DFT results

Task: estimate the harmonic transition-state theory on rev-vdW-DF2 result for the reaction dmap* → CH3N(CH2)CH2CH(CH3)O* + H* on Ni(111) (dmap: 1-dimethylamino-2-propoxide) (remark: this method missed its lab check on barriers).
Answer: log10(k1/s⁻¹), forward step, T = 200 °C 5.1, log10(k1/s⁻¹), forward step, T = 300 °C 6.4, log10(k1/s⁻¹), forward step, T = 400 °C 7.4 and log10 of the reverse rate constant in s⁻¹ at 300 °C, per site at unit coverages 5.8

Task: estimate the harmonic transition-state theory on RPBE//rev-vdW-DF2 result for Cl loss from adsorbed MoO(NH)(OH)Cl2 to give MoO(NH)(OH)Cl* and Cl* on β-Mo2N(001) with Mo/N termination.
Answer: log10(k1/s⁻¹), forward step, T = 200 °C 12.3, log10(k1/s⁻¹), forward step, T = 300 °C 12.4, log10(k1/s⁻¹), forward step, T = 400 °C 12.4 and log10 of the reverse rate constant in s⁻¹ at 300 °C, per site at unit coverages 6.2

Task: estimate the harmonic transition-state theory on rev-vdW-DF2 result for the decomposition of adsorbed SiI2N(C(CH3)(NCH(CH3)2))(CH(CH3)2) to adsorbed SiIN(C(CH3)(NCH(CH3)2))(CH(CH3)2) and an adsorbed iodine atom on the Co/Si-terminated (100) surface of CoSi (remark: this method missed its lab check on barriers; close to its periodic image, so may depend on the cell's size; no saddle, as the path falls straight to the products).
Answer: log10(k1/s⁻¹), forward step, T = 200 °C 12.5, log10(k1/s⁻¹), forward step, T = 300 °C 12.6, log10(k1/s⁻¹), forward step, T = 400 °C 12.7 and log10 of the reverse rate constant in s⁻¹ at 300 °C, per site at unit coverages 6.6

Q: What does harmonic transition-state theory on r2SCAN+rVV10//rev-vdW-DF2 give for the reaction SiF3N(CH3)2* → N(CH3)2* + SiF3* on Si-terminated PtSi(011) (axes b < a < c) (remark: the same calculation in rev-vdW-DF2 missed its lab check on barriers)?
A: The log10(k1/s⁻¹), forward step, T = 200 °C is 8.7, the log10(k1/s⁻¹), forward step, T = 300 °C is 9.3, the log10(k1/s⁻¹), forward step, T = 400 °C is 9.7, the log10 of the reverse rate constant in s⁻¹ at 300 °C, per site at unit coverages is -0.1 and the log₁₀ of the surface reaction probability per collision from the gas phase at 300 °C is -0.3.

Q: What does harmonic transition-state theory on rev-vdW-DF2 give for the reaction N2H4* → 2 NH2* on Mo(110) precovered with 1.7 PhEt per nm² (1.75 nm² cell, PhEt: ethylbenzene) (remark: this method missed its lab check on clean surfaces' barriers; the search may have missed a lower arrangement of the layer)?
A: The log10(k1/s⁻¹), forward step, T = 200 °C is 10.8, the log10(k1/s⁻¹), forward step, T = 300 °C is 11.3, the log10(k1/s⁻¹), forward step, T = 400 °C is 11.6 and the log10 of the reverse rate constant in s⁻¹ at 300 °C, per site at unit coverages is -14.0.

Task: estimate the harmonic transition-state theory on optB88-vdW//rev-vdW-DF2 result for the reaction RhO(EtCp)* → Rh(EtCp)* + O* on Rh(211) (remark: the same calculation in rev-vdW-DF2 missed its lab check on barriers; a bond is so stretched that an adsorbate may be little more than its pieces; the barrier may be far too high, as the path may not begin at the reactant's lowest pose).
Answer: log10(k1/s⁻¹), forward step, T = 200 °C 7.5, log10(k1/s⁻¹), forward step, T = 300 °C 8.4 and log10(k1/s⁻¹), forward step, T = 400 °C 9.1

Q: What does harmonic transition-state theory on RPBE//rev-vdW-DF2 give for the reaction CH2CHCHCHO* + O* → CH2CHCHCO* + OH* on Ru(0001)?
A: The log₁₀(k1/s⁻¹), forward step, per site with θ = 1 for each adsorbed reactant, T = 200 °C is -1.2, the log₁₀(k1/s⁻¹), forward step, per site with θ = 1 for each adsorbed reactant, T = 300 °C is 1.3, the log₁₀(k1/s⁻¹), forward step, per site with θ = 1 for each adsorbed reactant, T = 400 °C is 3.1 and the log10 of the reverse rate constant in s⁻¹ at 300 °C, per site at unit coverages is 4.0.

Q: What does harmonic transition-state theory on r2SCAN+rVV10//rev-vdW-DF2 give for the reaction Ti(N(CH3)2)(NH)* → Ti(N(CH3)2)N* + H* on N/Ti-terminated TiN(100) (remark: the same calculation in rev-vdW-DF2 missed its lab check on barriers; the barrier may be too low, as DFT didn't follow the whole path)?
A: The log10(k1/s⁻¹), forward step, T = 200 °C is 3.0, the log10(k1/s⁻¹), forward step, T = 300 °C is 4.7, the log10(k1/s⁻¹), forward step, T = 400 °C is 5.9 and the log10 of the reverse rate constant in s⁻¹ at 300 °C, per site at unit coverages is 11.1.

Q: What does harmonic transition-state theory on RPBE//rev-vdW-DF2 give for the elementary step SiH3Cl* + * → SiH3* + Cl* on Cu(111) (remark: the reactant is unbound in this method, so this means little)?
A: The log10(k1/s⁻¹), forward step, T = 200 °C is 7.6, the log10(k1/s⁻¹), forward step, T = 300 °C is 8.4 and the log10(k1/s⁻¹), forward step, T = 400 °C is 9.0.

Task: estimate the harmonic transition-state theory on optB88-vdW//rev-vdW-DF2 result for surface dissociation of adsorbed B2 to 2 adsorbed B atoms on the aluminum-terminated (110) facet of Al3Ta (remark: the same calculation in rev-vdW-DF2 missed its lab check on barriers).
Answer: log10(k1/s⁻¹), forward step, T = 200 °C -9.0, log10(k1/s⁻¹), forward step, T = 300 °C -5.1, log10(k1/s⁻¹), forward step, T = 400 °C -2.3 and log10 of the reverse rate constant in s⁻¹ at 300 °C, per site at unit coverages 9.0

Q: What does harmonic transition-state theory on optB88-vdW//rev-vdW-DF2 give for SiIN(CH3)2(ads) → N(CH3)2(ads) + SiI(ads) on ZrSi2(021) (Si termination, axis order c < a < b) (remark: the same calculation in rev-vdW-DF2 missed its lab check on barriers)?
A: The log10(k1/s⁻¹), forward step, T = 200 °C is 7.4, the log10(k1/s⁻¹), forward step, T = 300 °C is 8.1, the log10(k1/s⁻¹), forward step, T = 400 °C is 8.7 and the log10 of the reverse rate constant in s⁻¹ at 300 °C, per site at unit coverages is 3.7.

Task: estimate the harmonic transition-state theory on r2SCAN+rVV10//rev-vdW-DF2 result for Ta(CH3)3Cl2_ads → Ta(CH3)3Cl_ads + Cl_ads on silicon-terminated TaSi2(10-12) (remark: the same calculation in rev-vdW-DF2 missed its lab check on barriers).
Answer: log10(k1/s⁻¹), forward step, T = 200 °C 10.5, log10(k1/s⁻¹), forward step, T = 300 °C 11.0, log10(k1/s⁻¹), forward step, T = 400 °C 11.3, log10 of the reverse rate constant in s⁻¹ at 300 °C, per site at unit coverages 6.5 and log₁₀ of the surface reaction probability per collision from the gas phase at 300 °C -0.4

Task: estimate the harmonic transition-state theory on rev-vdW-DF2 result for the reaction CH3C(CH2)NCCH2* → CH3C(CH2)N* + CH2C* on Si-terminated NiSi2(111) (remark: this method missed its lab check on barriers).
Answer: log10(k1/s⁻¹), forward step, T = 200 °C 1.3, log10(k1/s⁻¹), forward step, T = 300 °C 3.3, log10(k1/s⁻¹), forward step, T = 400 °C 4.7, log10 of the reverse rate constant in s⁻¹ at 300 °C, per site at unit coverages 5.3 and log₁₀ of the surface reaction probability per collision from the gas phase at 300 °C 0.0

Q: What does harmonic transition-state theory on RPBE//rev-vdW-DF2 give for the reaction MoCp2* → Mo(cyclo[CCHCHCHCH])(Cp)* + H* on Si-terminated tetragonal MoSi2(112) (remark: the barrier may be too low, as DFT didn't follow the whole path)?
A: The log10(k1/s⁻¹), forward step, T = 200 °C is -1.4, the log10(k1/s⁻¹), forward step, T = 300 °C is 1.1, the log10(k1/s⁻¹), forward step, T = 400 °C is 2.8 and the log10 of the reverse rate constant in s⁻¹ at 300 °C, per site at unit coverages is -6.8.

Q: What does harmonic transition-state theory on optB88-vdW//rev-vdW-DF2 give for AlH(N(CH3)3)* → Al(N(CH3)3)* + H* on Ir(111) (remark: the same calculation in rev-vdW-DF2 missed its lab check on barriers; a bond is so stretched that an adsorbate may be little more than its pieces)?
A: The log10(k1/s⁻¹), forward step, T = 200 °C is 11.9, the log10(k1/s⁻¹), forward step, T = 300 °C is 12.2 and the log10(k1/s⁻¹), forward step, T = 400 °C is 12.4.

Q: What does harmonic transition-state theory on optB88-vdW//rev-vdW-DF2 give for the reaction C2H6* → 2 CH3* on Al-terminated RuAl(100) (remark: the same calculation in rev-vdW-DF2 missed its lab check on barriers)?
A: The log10(k1/s⁻¹), forward step, T = 200 °C is -11.3, the log10(k1/s⁻¹), forward step, T = 300 °C is -7.0, the log10(k1/s⁻¹), forward step, T = 400 °C is -4.0, the log10 of the reverse rate constant in s⁻¹ at 300 °C, per site at unit coverages is -11.3 and the log₁₀ of the surface reaction probability per collision from the gas phase at 300 °C is -18.7.

Task: estimate the harmonic transition-state theory on r2SCAN+rVV10//rev-vdW-DF2 result for the reaction Al(N(CH3)2)(C2H5)* → Al(N(CH3)2)* + C2H5* on Al-terminated γ-TiAl(110) (remark: the same calculation in rev-vdW-DF2 missed its lab check on barriers; the slab's lower magnetic state isn't used).
Answer: log10(k1/s⁻¹), forward step, T = 200 °C 3.7, log10(k1/s⁻¹), forward step, T = 300 °C 5.5, log10(k1/s⁻¹), forward step, T = 400 °C 6.8 and log10 of the reverse rate constant in s⁻¹ at 300 °C, per site at unit coverages 13.1

Task: estimate the harmonic transition-state theory on optB88-vdW//rev-vdW-DF2 result for the reaction SiH2Br* → SiH2* + Br* on Si-terminated NbSi2(10-12) (remark: the same calculation in rev-vdW-DF2 missed its lab check on barriers; no saddle, as the path falls straight to the products).
Answer: log10(k1/s⁻¹), forward step, T = 200 °C 11.2, log10(k1/s⁻¹), forward step, T = 300 °C 11.4, log10(k1/s⁻¹), forward step, T = 400 °C 11.6 and log10 of the reverse rate constant in s⁻¹ at 300 °C, per site at unit coverages 6.2

Q: What does harmonic transition-state theory on r2SCAN+rVV10//rev-vdW-DF2 give for the surface step HI* + O* → OH* + I* over Si-terminated WSi2(112) (tetragonal phase) (remark: the same calculation in rev-vdW-DF2 missed its lab check on barriers; the surface itself rearranges)?
A: The log₁₀(k1/s⁻¹), forward step, per site with θ = 1 for each adsorbed reactant, T = 200 °C is 12.0, the log₁₀(k1/s⁻¹), forward step, per site with θ = 1 for each adsorbed reactant, T = 300 °C is 12.0, the log₁₀(k1/s⁻¹), forward step, per site with θ = 1 for each adsorbed reactant, T = 400 °C is 12.0 and the log10 of the reverse rate constant in s⁻¹ at 300 °C, per site at unit coverages is -3.2.

Task: estimate the harmonic transition-state theory on RPBE//rev-vdW-DF2 result for the dissociation of adsorbed SiBr3N(CH3)2 to adsorbed N(CH3)2 and SiBr3 on Si-terminated TiSi(210) (lattice constants b < c < a) (remark: the reactant is unbound in this method, so this means little).
Answer: log10(k1/s⁻¹), forward step, T = 200 °C -3.6, log10(k1/s⁻¹), forward step, T = 300 °C -0.8 and log10(k1/s⁻¹), forward step, T = 400 °C 1.1

Task: estimate the harmonic transition-state theory on optB88-vdW//rev-vdW-DF2 result for the elementary step Si3H8* + * → SiH3SiH2* + SiH3* on Si-terminated CoSi2(111) (remark: the same calculation in rev-vdW-DF2 missed its lab check on barriers; an adsorbed state has a lower form, perhaps behind a barrier).
Answer: log10(k1/s⁻¹), forward step, T = 200 °C 2.7, log10(k1/s⁻¹), forward step, T = 300 °C 4.3 and log10(k1/s⁻¹), forward step, T = 400 °C 5.4

Task: estimate the harmonic transition-state theory on optB88-vdW//rev-vdW-DF2 result for the reaction Ti(cyclo[CCHCHCHCH])* → Ti* + cyclo[CCHCHCHCH]* on Si-terminated C54-TiSi2(111) precovered with 8.8 Si per nm² (1.36 nm² cell) (remark: the same calculation in rev-vdW-DF2 missed its lab check on clean surfaces' barriers; the surface itself rearranges; the saddle is mainly another motion than the bond's breaking).
Answer: log10(k1/s⁻¹), forward step, T = 200 °C -15.6, log10(k1/s⁻¹), forward step, T = 300 °C -10.5, log10(k1/s⁻¹), forward step, T = 400 °C -6.9 and log10 of the reverse rate constant in s⁻¹ at 300 °C, per site at unit coverages 4.6

Task: estimate the harmonic transition-state theory on rev-vdW-DF2 result for CH3CH(CH3)NCHCHNC(CH2)CH3(ads) → CH3CH(CH3)NCHCNC(CH2)CH3(ads) + H(ads) on Ni-terminated δ-Ni2Si(100) (axes b < a < c) (remark: this method missed its lab check on barriers).
Answer: log10(k1/s⁻¹), forward step, T = 200 °C 6.7, log10(k1/s⁻¹), forward step, T = 300 °C 8.1, log10(k1/s⁻¹), forward step, T = 400 °C 9.1, log10 of the reverse rate constant in s⁻¹ at 300 °C, per site at unit coverages 7.7 and log₁₀ of the surface reaction probability per collision from the gas phase at 300 °C 0.0

Q: What does harmonic transition-state theory on rev-vdW-DF2 give for the reaction CH2NH* → CHNH* + H* on Al/Rh-terminated RhAl(110) (remark: this method missed its lab check on barriers)?
A: The log10(k1/s⁻¹), forward step, T = 200 °C is 11.0, the log10(k1/s⁻¹), forward step, T = 300 °C is 11.3, the log10(k1/s⁻¹), forward step, T = 400 °C is 11.6, the log10 of the reverse rate constant in s⁻¹ at 300 °C, per site at unit coverages is 7.7 and the log₁₀ of the surface reaction probability per collision from the gas phase at 300 °C is 0.0.

Q: What does harmonic transition-state theory on r2SCAN+rVV10//rev-vdW-DF2 give for CHCHCCH* → CHCHC* + CH* on Al-terminated θ-CuAl2(001) (remark: the same calculation in rev-vdW-DF2 missed its lab check on barriers)?
A: The log10(k1/s⁻¹), forward step, T = 200 °C is 2.4, the log10(k1/s⁻¹), forward step, T = 300 °C is 4.2, the log10(k1/s⁻¹), forward step, T = 400 °C is 5.4 and the log10 of the reverse rate constant in s⁻¹ at 300 °C, per site at unit coverages is 0.7.

Task: estimate the harmonic transition-state theory on RPBE//rev-vdW-DF2 result for AlH3_ads → AlH2_ads + H_ads on aluminum-terminated Al3Ti(110).
Answer: log10(k1/s⁻¹), forward step, T = 200 °C 9.5, log10(k1/s⁻¹), forward step, T = 300 °C 10.2, log10(k1/s⁻¹), forward step, T = 400 °C 10.6, log10 of the reverse rate constant in s⁻¹ at 300 °C, per site at unit coverages 10.9 and log₁₀ of the surface reaction probability per collision from the gas phase at 300 °C 0.0

Task: estimate the harmonic transition-state theory on optB88-vdW//rev-vdW-DF2 result for SiFI_ad → SiI_ad + F_ad on IrSi (011) (Si-terminated, axes b < a < c) (remark: the same calculation in rev-vdW-DF2 missed its lab check on barriers).
Answer: log10(k1/s⁻¹), forward step, T = 200 °C 7.3, log10(k1/s⁻¹), forward step, T = 300 °C 8.2 and log10(k1/s⁻¹), forward step, T = 400 °C 8.9

Task: estimate the harmonic transition-state theory on r2SCAN+rVV10//rev-vdW-DF2 result for the reaction SiF2I(a) → SiF2(a) + I(a) on RhSi(011) in the MnP structure with Si termination (axes b < a < c) (remark: the same calculation in rev-vdW-DF2 missed its lab check on barriers; the saddle has no imaginary mode on a rigid slab).
Answer: log10(k1/s⁻¹), forward step, T = 200 °C 12.2, log10(k1/s⁻¹), forward step, T = 300 °C 12.2, log10(k1/s⁻¹), forward step, T = 400 °C 12.2 and log10 of the reverse rate constant in s⁻¹ at 300 °C, per site at unit coverages 8.3

Q: What does harmonic transition-state theory on RPBE//rev-vdW-DF2 give for the reaction Ta((CH3)3CN)(N(CH3)2)2(NH2)* → Ta((CH3)3CN)(N(CH3)2)2(NH)* + H* on N-terminated ε-TaN(10-11)?
A: The log10(k1/s⁻¹), forward step, T = 200 °C is 11.6, the log10(k1/s⁻¹), forward step, T = 300 °C is 12.2, the log10(k1/s⁻¹), forward step, T = 400 °C is 12.6 and the log10 of the reverse rate constant in s⁻¹ at 300 °C, per site at unit coverages is -8.0.

Q: What does harmonic transition-state theory on rev-vdW-DF2 give for the reaction SiCl2OCH(CH2N(CH3)2)(CH3)* → dmap* + SiCl2* on Ni/Si-terminated NiSi(111) (dmap: 1-dimethylamino-2-propoxide) (remark: this method missed its lab check on barriers)?
A: The log10(k1/s⁻¹), forward step, T = 200 °C is 7.8, the log10(k1/s⁻¹), forward step, T = 300 °C is 8.6, the log10(k1/s⁻¹), forward step, T = 400 °C is 9.2 and the log10 of the reverse rate constant in s⁻¹ at 300 °C, per site at unit coverages is 5.9.

Task: estimate the harmonic transition-state theory on r2SCAN+rVV10//rev-vdW-DF2 result for the elementary step CNH* + * → CN* + H* on Co(0001) (remark: the same calculation in rev-vdW-DF2 missed its lab check on barriers).
Answer: log10(k1/s⁻¹), forward step, T = 200 °C 8.2, log10(k1/s⁻¹), forward step, T = 300 °C 9.0, log10(k1/s⁻¹), forward step, T = 400 °C 9.5 and log10 of the reverse rate constant in s⁻¹ at 300 °C, per site at unit coverages 3.0

Q: What does harmonic transition-state theory on rev-vdW-DF2 give for the dissociation of Al(acac)I2* into AlI2* and acac* on Al/Co-terminated CoAl(110) (acac: acetylacetonate) (remark: this method missed its lab check on barriers; an adsorbate has partly split; the program warned about an electronic state; the barrier may be far too high, as the path may not begin at the reactant's lowest pose)?
A: The log10(k1/s⁻¹), forward step, T = 200 °C is -4.6, the log10(k1/s⁻¹), forward step, T = 300 °C is -1.8 and the log10(k1/s⁻¹), forward step, T = 400 °C is 0.1.